DFT results

BaS<sub>5</sub>Sr<sub>4</sub> [I4/mmm] / WC / Debye temperature Θ<sub>D</sub> from the average sound velocity: 318.3 K